| formula | symmetry | functional | bulk modulus [GPa] |
|---|---|---|---|
| monoclinic NbPd₄V | C2/m | r2SCAN | 191 |